- tetragonal CuAlO2 (P4/mmm, #123): MACE-MPA-0 (machine-learned potential) (remark: doubtful: it includes the strain energy of another functional's geometry) formation energy from the elements -1.43 eV atom⁻¹
- chalcopyrite CdSiAs2 (I-42d, #122): HSE06@PBE calculated band-gap energy 1.01 eV; vs experimental value: band gap 1.55 eV (chalcopyrite, at Γ)
- rhombohedral NiSnCl6 (R3, #146): LDA bulk modulus B 25 GPa
- hexagonal SrGa2 (P6/mmm, #191), under uniaxial strain of -3% in the [1-100] direction: PBEsol (remark: doubtful) elastic strain energy 8.824 meV per atom
- tetragonal Rb2Mg2SbBi (P4mm, #99), under uniaxial strain of -1% in the [001] direction: HSE06@PBE calculated band-gap energy 1.26 eV
- orthorhombic IrPtSi2 (Pmn2_1, #31): WC density of electronic states g(E) within roughly 0.2 eV on either side of the Fermi level 0.133 states/eV per atom
- monoclinic Pb3Sn2S5 (C2/m, #12), sheared by +3.38% between the [100] and [010] axes: r²SCAN elastic strain energy -3.317 meV per atom, τ_shear 0.517 GPa
- tetragonal GaAl2P3 (I-4m2, #119), under biaxial strain of +2% in the (100) plane, other dimensions fixed: rSCAN (remark: doubtful) CBM effective mass 0.35 m₀
- rhombohedral RhCu5Al2 (R-3m, #166): PET-OMAD-S (machine-learned potential) average volume per atom 12.2 Å^3/atom
- trigonal Co2Fe2Ru2O9 (P-3c1, #165): r²SCAN max. atomic spin moment ms 3.940 Bohr magnetons
- trigonal TiCoNiSi6 (P3m1, #156), under uniaxial strain of -1% in the [1-100] direction: r²SCAN (remark: doubtful: the average over energy may be far from the value at the Fermi level itself, and can even change the other way) density of electronic states g(E) within roughly 0.2 eV on either side of the Fermi level 0.222 states/eV per atom
- MgHgO2 (P3m1): PBEsol formation energy from the elements -1.40 eV atom⁻¹
- orthorhombic Cs2Sn2Br3I3 (Pmmm, #47): PBE formation energy from the elements -1.19 eV atom⁻¹
- Ge9Si5 (R3m): RPBE CBM effective mass 0.26 m₀
- AgInSb2 (P-6m2): PBEsol average volume per atom 25.6 Å^3/atom
- hexagonal PdPtAu2 (P-6m2, #187): PBE density of electronic states g(E) within roughly 0.2 eV on either side of the Fermi level 0.578 states/eV per atom, average electron speed at the Fermi level 6.072 10⁵ m/s
- cubic CsKTeCl6 (F-43m, #216), under uniaxial strain of -1% in the [110] direction: r²SCAN calculated band-gap energy 2.87 eV
- orthorhombic Pt2InP (Pmn2_1, #31): PET-OMAD-S (machine-learned potential) average volume per atom 16.8 Å^3/atom
- orthorhombic ordered In0.5Ga0.5N (Pna2_1, #33): PET-OMAD-S (machine-learned potential) average volume per atom 13.3 Å^3/atom
- tetragonal AgCuCrF6 (P4_2nm, #102): PBE+U magnetic moment 0.22 Bohr magnetons per atom
- trigonal VS2 (P-3m1, #164): TPSS density of electronic states g(E) within roughly 0.2 eV on either side of the Fermi level 0.694 states/eV per atom, average electron speed at the Fermi level 3.373 10⁵ m/s
- AlNbRu6 (P4/mmm): PBEsol calculated band-gap energy 0.00 eV
- stannite-type Ag2ZnSnS4: HSE06 calculated band-gap energy 1.21 eV
- AlB2-type TaB2 (P6/mmm): MACE-MPA-0 (machine-learned potential) lowest zone-center optical phonon frequency (negative if imaginary) 386.8 cm⁻¹